First-principles data

## monoclinic BiNiNbO5 in Pm, monoclinic
r2SCAN+rVV10 results
magnetic moment: 0.0 μB per atom

## cubic Mn2TiGa in Fm-3m, cubic
r2SCAN meta-GGA results
magnetic moment: 1.2 μB per atom